DFT results

Crystal	System	Method	Remark	Result
gas-phase reaction Al(CH2CHCH2)(CH3)2 → Al(CH3) + CH3CH2CHCH2	-	optB88-vdW//PBE0-D3(BJ)	the same calculation in ωB97M-V missed its lab check on main-group barriers	activation enthalpy at 298 K (one step) 230.9 kJ/mol
gas-phase reaction SiCl3OCH(CH2N(CH3)2)(CH3) → CH3CHCHN(CH3)CH3 + SiCl3OH	-	CCSD(T)//PBE0-D3(BJ)	the same calculation in ωB97M-V missed its lab check on main-group barriers	activation enthalpy at 298 K (one step) 238.2 kJ/mol
gas-phase reaction Al(N(CH3)2)2(dmap) → Al(CH3N(CH2)CH2CH(CH3)O)(N(CH3)2) + HN(CH3)2	dmap: 1-dimethylamino-2-propoxide	r²SCAN+rVV10//PBE0-D3(BJ)	the same calculation in ωB97M-V missed its lab check on main-group barriers; the saddle lies below the separated products	activation enthalpy at 298 K (one step) 158.6 kJ/mol
the gas-phase reaction Li(iPr-amd) + H2O → Li(OH) + HiPr-amd	iPr-amd: N,N'-diisopropylacetamidinato	ωB97M(2)//PBE0-D3(BJ)	not checked against measurements; the saddle lies below the separated products; the reactants first form a complex; the barrier from the reactants' complex may be much higher	activation enthalpy at 298 K (one step, from separated reactants) -63.3 kJ/mol
reaction of BCl3 with SiHCl3 to form BCl2SiCl3 and HCl in the gas phase	-	CCSD(T)//ωB97X-D3(BJ)	not checked against measurements	activation enthalpy at 298 K (from separated reactants, singlet path) 196.8 kJ/mol
gas-phase reaction V(OtBu)4 → V(OH)(OtBu)3 + Me2C=CH2	-	PBE0-D3(BJ)//ωB97M-V	not checked against measurements	activation enthalpy at 298 K (one step) 227.7 kJ/mol
gas-phase protolysis Pt(acac)2 + HCOOH → Pt(HCOO)(acac) + Hacac	Hacac: acetylacetone (enol), acac: acetylacetonate	ωB97M-V//ωB97X-D3(BJ)	this method missed its lab check on activation energies; the saddle lies below the separated products; part of the path wasn't followed, so the barrier may be higher	activation enthalpy at 298 K (from separated reactants, singlet path) 35.2 kJ/mol
gas-phase ligand exchange Ru(C2H5)Cp(CO)2 + Al(CH3)2Cl → RuCpCl(CO)2 + Al(C2H5)(CH3)2	-	ωB97M-V//ωB97X-D3(BJ)	not checked against measurements	activation enthalpy at 298 K (from separated reactants, singlet path) 107.7 kJ/mol
the gas-phase reaction Al(N(CH3)2)F2 → AlHF2 + CH3NCH2	-	RPBE//PBE0-D3(BJ)	the same calculation in ωB97M-V missed its lab check on main-group barriers	activation enthalpy at 298 K (one step) 142.5 kJ/mol
gas-phase reaction SnH3Et → SnH4 + C2H4	-	ωB97M(2)//PBE0-D3(BJ)	not checked against measurements	activation enthalpy at 298 K (one step) 358.5 kJ/mol
gas-phase protolysis Ni(CH2CHCH2)Cp + HCOOH → Ni(HCOO)Cp + CH3CHCH2	-	PBE0-D3(BJ)//ωB97X-D3(BJ)	the same calculation in ωB97M-V missed its lab check on activation energies; spin-contaminated; part of the path wasn't followed, so the barrier may be higher	activation enthalpy at 298 K (from separated reactants, singlet path) 42.2 kJ/mol
gas-phase reaction CoCp(CO)2 + SiCl(OSiH3)3 → CoCl(CO)2 + Si(OSiH3)3(cyclo[CHCHCHCHCH])	second reactant: a molecular model of a chloride; surface modeled: silica	r²SCAN-D4//ωB97X-D3(BJ)	not checked against measurements	activation enthalpy at 298 K (from separated reactants, triplet path) 176.1 kJ/mol
gas-phase reaction V(NtBu)(NMe2)3 → V(NtBu)H(NMe2)2 + MeN=CH2	-	CCSD(T)//PBE0-D3(BJ)	not checked against measurements	activation enthalpy at 298 K (one step) 185.1 kJ/mol
gas-phase reaction Ba(NMe2)2 → BaH(NMe2) + MeN=CH2	-	CCSD(T)//PBE0-D3(BJ)	not checked against measurements; the saddle lies below the separated products	activation enthalpy at 298 K (one step) 101.2 kJ/mol
gas-phase reaction WCl5 + C6H5OH → W(OC6H5)Cl4 + HCl	second reactant: a molecular model of a phenolic hydroxyl; surface modeled: an oxidised carbon mask, or a resist	ωB97M-V//ωB97X-D3(BJ)	not checked against measurements; strong spin-orbit coupling is left out	activation enthalpy at 298 K (from separated reactants, doublet path) 2.4 kJ/mol
gas-phase reaction NiCp2 + H2O → NiCp(OH) + CpH	-	ωB97M(2)//PBE0-D3(BJ)	not checked against measurements; the barrier from the reactants' complex may be much higher	activation enthalpy at 298 K (one step, from separated reactants) 137.1 kJ/mol
reaction of ZnCl2 with SiHCl3 to form Zn(SiCl3)Cl and HCl in the gas phase	-	PBE0-D3(BJ)//ωB97X-D3(BJ)	not checked against measurements	activation enthalpy at 298 K (from separated reactants, singlet path) 170.3 kJ/mol
gas-phase reaction GeBr4 + HF → GeFBr3 + HBr	-	r²SCAN-D4//PBE0-D3(BJ)	not checked against measurements; the barrier from the reactants' complex may be much higher	activation enthalpy at 298 K (one step, from separated reactants) 99.7 kJ/mol
gas-phase reaction Zn(NEtMe)2 + NH3 → Zn(NH2)(NEtMe) + HNEtMe	-	ωB97M(2)//PBE0-D3(BJ)	not checked against measurements; the barrier from the reactants' complex may be much higher	activation enthalpy at 298 K (one step, from separated reactants) 4.4 kJ/mol
gas-phase reaction WF6 + SiCl(OSiH3)3 → WClF5 + SiF(OSiH3)3	second reactant: a molecular model of a chloride; surface modeled: silica	ωB97M-V//ωB97X-D3(BJ)	not checked against measurements	activation enthalpy at 298 K (from separated reactants, singlet path) 116.4 kJ/mol
gas-phase ligand-exchange reaction Ni(CH2CHCH2)2 + SiH2Cl2 → Ni(CH2CHCH2)Cl + SiH2ClCH2CHCH2	-	ωB97M-V//ωB97X-D3(BJ)	not checked against measurements	activation enthalpy at 298 K (from separated reactants, singlet path) 72.0 kJ/mol
gas-phase reaction AlEt2Cl + HF → AlEtFCl + C2H6	-	PBE0-D3(BJ)	not checked against measurements; the reactants first form a complex; the barrier from the reactants' complex may be much higher	activation enthalpy at 298 K (one step, from separated reactants) -26.4 kJ/mol; activation entropy at 298 K and 1 bar (one step, from separated reactants) -144 J/(mol K)
gas-phase reaction Se(OEt)2 + H2O → Se(OH)(OEt) + EtOH	-	CCSD(T)//PBE0-D3(BJ)	not checked against measurements; the barrier from the reactants' complex may be much higher	activation enthalpy at 298 K (one step, from separated reactants) 126.2 kJ/mol
gas-phase reaction SiCl3N(C(CH3)(NCH3))(CH3) → CH3NC(CH3)NCH2 + SiHCl3	-	rev-vdW-DF2//PBE0-D3(BJ)	the same calculation in ωB97M-V missed its lab check on main-group barriers	activation enthalpy at 298 K (one step) 219.9 kJ/mol
gas-phase reaction Hf(CH3O)3Cp + SiH3OH → Hf(OSiH3)(CH3O)3 + CpH	second reactant: a molecular model of a lone silanol, in its smallest model; surface modeled: silica	ωB97M-V//ωB97X-D3(BJ)	not checked against measurements	activation enthalpy at 298 K (from separated reactants, singlet path) 42.9 kJ/mol
gas-phase reaction Te(NEtMe)2 → Te(NHMe)(NEtMe) + C2H4	-	CCSD(T)//PBE0-D3(BJ)	not checked against measurements	activation enthalpy at 298 K (one step) 258.0 kJ/mol
gas-phase reaction Sn(nBu)Cl3 → SnHCl3 + C4H8	C4H8: 1-butene	PBE0-D3(BJ)	not checked against measurements	activation enthalpy at 298 K (one step) 277.2 kJ/mol; activation entropy at 298 K and 1 bar (one step) -11 J/(mol K)
gas-phase reaction Mo(N(CH3)2)4 → Mo(CH3NCH2)(N(CH3)2)2 + HN(CH3)2	-	r²SCAN-D4//PBE0-D3(BJ)	the same calculation in ωB97M-V missed its lab check on main-group barriers; the products need a change of spin	activation enthalpy at 298 K (one step) 164.4 kJ/mol
gas-phase reaction Ni(MeCp)2 + NH3 → Ni(MeCp)(NH2) + MeCpH	-	r²SCAN-D4//PBE0-D3(BJ)	not checked against measurements; the saddle lies below the separated products; the barrier from the reactants' complex may be much higher	activation enthalpy at 298 K (one step, from separated reactants) 120.5 kJ/mol
gas-phase oxidative addition Ru(PhEt) + H2O → RuH(PhEt)(OH)	PhEt: ethylbenzene	PBE0-D3(BJ)//ωB97X-D3(BJ) (ωB97X-V for some structures)	the same calculation in ωB97M-V missed its lab check on activation energies	activation enthalpy at 298 K (from separated reactants, triplet path) 32.2 kJ/mol
gas-phase addition of SiH4 to WO2Cl2 to form WH(O)(SiH3O)Cl2	-	r²SCAN-D4//ωB97X-D3(BJ)	not checked against measurements	activation enthalpy at 298 K (from separated reactants, singlet path) 58.3 kJ/mol
the gas-phase reaction SiHCl3 → SiCl2 + HCl	-	PBE0-D3(BJ)	not checked against measurements	activation enthalpy at 298 K (one step) 272.1 kJ/mol; activation entropy at 298 K and 1 bar (one step) 19 J/(mol K)